DFT results

- monoclinic HfO2, Li-on-Hf substitution (Li_Hf), defects of charge -3 at 1×10²⁰ cm⁻³, no scattering by free electrons or holes, mean over crystal directions: PBEsol (partly with r2SCAN force constants) + T-matrix and Boltzmann transport (remark: the same calculation in r2SCAN missed its lab check on dopants that give free carriers; the defect's scattering is probably a little low; the host's anharmonic force constants fit less well than usual; rough, as an atom is too loosely held to be harmonic) phonon thermal conductivity at 300 K with mean free paths limited to 20 nm by boundary scattering 4.25 W m-1 K-1, phonon thermal conductivity at 300 K with mean free paths limited to 100 nm by boundary scattering 6.05 W m-1 K-1, phonon thermal conductivity at 300 K with mean free paths limited to 1000 nm by boundary scattering 8.16 W m-1 K-1
- HCN* dissociation to CH* + N* on Si-terminated RhSi(011), a MnP-type structure indexed with b < a < c: rev-vdW-DF2 (remark: this method missed its lab check) activation energy (Ea) relative to the adsorbed reactant state 2.28 eV, apparent activation barrier, referenced to the gas-phase reactant 1.23 eV
- baddeleyite (ZrO2), La-on-Zr substitution (La_Zr), charge +1, spin 1, about C1 symmetry, nucleus: Zr with 7 O at 2.03 to 2.33 Å, 3.96 Å from the atom with the most spin: HSE06 (remark: a lower, rearranged state exists; the isotropic part is numerically unsure by about 3 MHz; the isotropic part lacks core polarization) ⁹¹Zr isotropic hyperfine coupling constant -4.00 MHz
- gas-phase reaction TaF4(NEtMe) → TaHF4 + MeN=CHMe: transition-state theory on CCSD(T)//PBE0-D3(BJ) (remark: not checked against measurements; the saddle lies below the separated products) log10(k∞/s⁻¹) at 200 °C -6.1, log10(k∞/s⁻¹) at 300 °C -2.8, log10(k∞/s⁻¹) at 400 °C -0.4
- orthorhombic LuIrSi (lutetium iridium silicide) (space group #62), r²SCAN geometry, b < a < c setting: PBEsol ⟨vF⟩ 3.83 ×10⁵ m/s
- a-SiO2 slab with 4.1 surface OH per nm², reaction [C2HN3]H* + RuO4 → [C2HN3]ORuO2(OH)* at a full inhibitor layer of 1,2,4-triazole (bound by triazole + OH* → C2H2N3* + H2O; 3.4 per nm²), less one molecule per cell,, simulation cell cross-section 1.45 nm²: r2SCAN+rVV10 (remark: not checked against measurements; from a constrained structure, not a true saddle; one patch of a glass that a learned potential made; the slab has a lower form) apparent barrier (transition state vs. separated reactants) 0.55 eV, transition-state energy relative to the adsorbed state 1.09 eV
- In-Ga-O in the amorphous phase (In:Ga at. ratio 1:1), Ga atom (bonded to 4 O; 3.00 Å from the defect) at an O vacancy holding two H (charge 0; as two H on metals; the missing O was bonded to 1 In and 2 Ga; nearest metals Ga at 1.8 Å, In at 2.1 Å, Ga at 2.9 Å, Ga at 3.0 Å and Ga at 3.3 Å): HSE06 on r2SCAN geometries (remark: such values missed their lab check; a learned potential made the glass; includes a lasting rearrangement of the glass; the sign means little, as η is near 1) ⁷¹Ga quadrupole coupling C_Q (eQV_zz/h) 10.2 MHz
- gas-phase reaction Mo(EtCp)(CO)2(NO) → Mo(EtCp)(CO)(NO) + CO: a collision-limit estimate on r2SCAN-D4//PBE0-D3(BJ) (remark: not checked against measurements) upper bound on log10(k∞/s⁻¹) at 200 °C -8.1, upper bound on log10(k∞/s⁻¹) at 300 °C -3.5, upper bound on log10(k∞/s⁻¹) at 400 °C -0.4
- amorphous In-Ga-Zn-O (In:Ga:Zn = 2:3:1), O atom (bonded to 2 In, 1 Ga and 1 Zn at 1.96 to 2.31 Å), melt-quench model no. 2, without defects: r2SCAN with semicore states (remark: such values missed their lab check; a learned potential made the glass) ¹⁷O quadrupole coupling C_Q (eQV_zz/h) 2.92 MHz
- gas-phase electron-impact dissociative ionization e + Sn(SiCl3)Cl3 → SnCl3⁺ + SiCl3 + 2e: ωB97M-V//ωB97X-D3(BJ) (remark: not checked against measurements) 0 K thermochemical limit for the reaction 11.30 eV
- gas-phase dissociative electron attachment e⁻ + SiMe2(OMe)2 → SiMe2(OMe)⁻ + OCH3: CCSD(T)//ωB97X-D3(BJ) (remark: not checked against measurements) 0 K thermochemical limit for the reaction 4.27 eV
- gaseous RhOF2⁻, triplet, anion of: difluorooxorhodium: ωB97X-D3(BJ) least positive Hirshfeld spin population of any fluorine atom 0.03, maximum Hirshfeld spin population on a single F atom 0.10
- Zn on Mo's site in free-standing monolayer 2H-MoSe2: rev-vdW-DF2 (remark: such values missed their lab check) (+1/0) defect level above the top of the valence band 0.01 eV, (+1/0) defect level below the bottom of the conduction band 1.48 eV, ε(+1/0) − E_vac -5.52 eV, (0/−1) defect level above the top of the valence band 0.77 eV, (0/−1) defect level below the bottom of the conduction band 0.73 eV, ε(0/-1) − E_vac -4.77 eV
- tetragonal P42/nmc Hf0.5Zr0.5O2, in-plane lattice fixed to the polar phase's (011) plane at -3% biaxial strain, most stable orientation of this phase, one Hf16Zr16O64 special quasirandom structure: r2SCAN+rVV10 (remark: not checked against measurements; the tetragonal cell is distorted, and is tetragonal only on average) calculated band gap Eg 4.74 eV
- Si(111), with one H on each top Si atom, etch step (*Si)GeH3 + H(g) → *Si• + GeH4(g) (H• breaking the last Ge-Si back bond, from the Ge side), 1.15 nm² cell: r2SCAN+rVV10 (remark: this method missed its lab check on barriers; no saddle was found; semilocal DFT tends to lower or remove radicals' barriers) activation energy relative to the start of the reaction path 0.00 eV, overall reaction barrier, taken as the greatest climb from any state to a later one on the energy profile including desorption 0.18 eV
- Cu(H2O)4+ + CH3S- = Cu(CH3S)(H2O)2 + 2 H2O (in aqueous solution), ligand, in any protonation state: methanethiolate: ωB97M-V/SMD//B3LYP-D4 with no outer waters (remark: this method missed its lab check; the method's mean absolute error on like measurements is 8.1 log units) binding constant expressed as log10 K at 25 °C 20.4, standard Gibbs free energy of reaction at 25 °C -116.6 kJ mol⁻¹
- oxidation of SiH2(OH)–GeH3 (SiGe model cluster) at the Si–Ge bond by CH3COOOH(aq), 3 additional explicit water molecules, 1 M etchant, stepwise oxidation: PBE0-D3(BJ)/SMD//B3LYP-D4 (remark: this method missed its lab check; ωB97M-V's barriers for Ge and SiGe are far above those from measured etch rates) Gibbs free energy barrier at 25 °C (largest rise from the reactants or any preceding minimum) 69.8 kJ mol⁻¹, log₁₀(k_TST/s⁻¹) per bond (25 °C, [etchant] = 1 M) 0.6
- Dy-substituted polar orthorhombic ZrO2 with Dy on 6.25% of cation sites and 1.56% of the O sites vacant to compensate it, stress-free, Zr30Dy2O63 SQS supercell, one configuration: LDA (remark: not checked against measurements) cell parameter a 5.223 angstrom, lattice parameter b 5.032 angstrom, c-axis lattice constant 5.060 angstrom
- pristine Co(0001), H2 adsorbed on a full inhibitor layer of bis(dimethylamino)dimethylsilane (bound by SiMe2(NMe2)2 → SiC6H17N2* + ½ H2; 0.7 per nm²), simulation cell cross-section 1.47 nm²: RPBE//r2SCAN+rVV10 (remark: r2SCAN+rVV10 missed its lab check on layers' densities and losses; includes a rearrangement of the surface) E_ads of the molecule (negative = bound) -0.28 eV
- amorphous In-Ga-Zn-O (In:Ga:Zn = 5:1:6), O atom (neighbours Zn at 1.93 Å (which has 4 O), Zn at 1.94 Å (5 O), Zn at 1.94 Å (4 O), Zn at 2.10 Å (5 O)), pristine, quenched model 1, 1 eV broadening, energies calibrated against the measured ZnO peak: LAK with a full core hole on r2SCAN geometries (remark: such values missed their lab check; a learned potential made the glass) rising-edge energy at 0.25 Mb in the O K-edge absorption spectrum 532.42 eV, E_centroid (O K-edge XAS, 528–548 eV) 538.53 eV, O K-edge XAS peak position (1st of 2 peaks) 535.2 eV, O K-edge NEXAFS peak energy (2nd peak out of 2) 537.6 eV
- anatase TiO2, Ti monovacancy (V_Ti), charge -3, spin 1/2, about C2v symmetry, nucleus: O with 3 Ti at 1.94 to 1.99 Å, 2.66 Å from the atom with the most spin, mean of 4 alike: r2SCAN on HSE06 geometries (remark: this charge is never the stable one; in a test radical the isotropic part was over 25% off the all-electron value) ¹⁷O isotropic hyperfine coupling constant -13.5 MHz, ¹⁷O dipolar hyperfine coupling T (A∥ = a_iso + 2T) -9.00 MHz
- gaseous CoHCl2, name: dichlorohydridocobalt: binary-encounter-Bethe (BEB) theory on Hartree-Fock orbitals with an ωB97M-V threshold (remark: not checked against measurements; Hartree-Fock's electronic state may differ from DFT's) total electron impact ionisation cross-section at 12 eV 0.0881 Å², total electron impact ionisation cross-section at 15 eV 1.15 Å², total electron impact ionisation cross-section at 20 eV 3.34 Å², total electron impact ionisation cross-section at 30 eV 6.24 Å², total electron impact ionisation cross-section at 50 eV 8.70 Å², total electron impact ionisation cross-section at 70 eV 9.25 Å²
- pristine W(110), H2 adsorbed on a full inhibitor layer of acetic acid (bound by AcOH → C2H3O2* + ½ H2; 7.4 per nm²), simulation cell cross-section 1.48 nm²: r2SCAN+rVV10 (remark: this method missed its lab check on layers' densities and losses) E_ads of the molecule (negative = bound) -0.04 eV
- reaction of adsorbed NbF2 with adsorbed H to form adsorbed NbF and adsorbed HF on the Si-terminated (10-12) facet of NbSi2: harmonic transition-state theory on r2SCAN+rVV10//rev-vdW-DF2 (remark: the same calculation in rev-vdW-DF2 missed its lab check on barriers; the saddle is only one stage's, and another may be higher; DFT didn't follow the whole path; the saddle is mainly another motion than the bond's breaking) log10 kb (s⁻¹ per site, unit coverages) at 300 °C 10.0
- TiO2/HfO2 superlattice (anatase structure, (001) orientation), 2 and 2 cation planes in turn, stress-free, space group P21/m, the ideal anatase cell's axes a ≤ b, single domain at 0 K and fixed strain: PBEsol (remark: the same calculation in r2SCAN+rVV10 missed its lab check) smallest principal value of the zero-frequency dielectric tensor 12.6, middle eigenvalue of the static dielectric tensor 27.4, static dielectric constant κ along the highest-permittivity principal axis 52.0
- short-circuited ZrN(111)/Al0.67Sc0.33N(0001)/ZrN(111) capacitor with a wurtzite film and N-terminated electrodes, 8-cation-plane alloy slab with ordered zigzag chains of the minor cation, ZrN in the NaCl structure epitaxially strained to the slab, atomically abrupt contacts, no domain walls: RPBE on r2SCAN+rVV10 geometries (remark: the same calculation in r2SCAN+rVV10 missed its lab check; an electrode reconstructed; includes any change in the interface's bonding) electron barrier with polarization pointing away from the electrode minus that with it pointing toward the electrode 0.72 eV
- TiCl3(ads) on the mixed Si–Ti termination of C54-TiSi2(131) (unit cell edges a < b < c): RPBE//rev-vdW-DF2 (remark: the same calculation in rev-vdW-DF2 missed its lab check on binding energies) adsorption Gibbs free energy ΔG_ads(T, p) at T = 200 °C and p = 10 Pa, harmonic approximation -1.75 eV, adsorption Gibbs free energy ΔG_ads(T, p) at T = 300 °C and p = 10 Pa, harmonic approximation -1.48 eV, adsorption Gibbs free energy ΔG_ads(T, p) at T = 400 °C and p = 10 Pa, harmonic approximation -1.20 eV
- reaction Ir(C2H4)2(Cp)* + H* → Ir(C2H4)2* + CpH* on Si-terminated IrSi(011) (axes b < a < c): RPBE//rev-vdW-DF2 (remark: this method puts whole depositions too far uphill; an adsorbed state has a lower form, perhaps behind a barrier) ΔE of reaction with adsorbates at infinite separation -2.08 eV
- a-Al2O3 with 7.2 surface OH sites per nm², band of the Al-O stretch of OH bonded to Al (mixed with the bend of OH bonded to Al; motion of the slab's own bonds; the 2nd highest in wavenumber of 3 such; one mode per cell), supercell cross-section 1.1 nm²: PBEsol (remark: such values missed their lab check in r2SCAN+rVV10; one small patch, and a learned potential made the glass) ν̃_harm 771 1/cm
- the gas-phase dissociative ionization e⁻ + TiCl3(NCO) → TiCl3 + NCO⁺ + 2 e⁻: B2GP-PLYP-D3(BJ)//ωB97X-D3(BJ) (remark: not checked against measurements) 0 K thermochemical limit for the reaction 16.02 eV
- In-Zn-O in the amorphous phase (In:Zn at. ratio 1:1), In atom (bonded to 5 O; 2.68 Å from the defect) at interstitial H (charge -1; as a hydroxyl; nearest metals Zn at 2.5 Å, In at 2.6 Å, In at 2.7 Å, Zn at 2.8 Å and In at 2.8 Å): HSE06 on r2SCAN geometries (remark: such values missed their lab check, which had only other elements; a learned potential made the glass; it may ionize in a larger cell; metals trap two of the electrons, and in HSE06 such forms are almost never as stable as charge +1; includes a lasting rearrangement of the glass) ¹¹⁵In NMR quadrupolar coupling parameter C_Q 145 MHz
- clean CoSi2(111) surface with Si-Co-Si trilayer termination, MoO2Cl2 adsorbed, simulation cell cross-section 1.10 nm²: rev-vdW-DF2//r2SCAN+rVV10 (remark: not checked against measurements; the adsorbed molecule has a nearly broken bond) E_ads of the molecule (negative = bound) -2.77 eV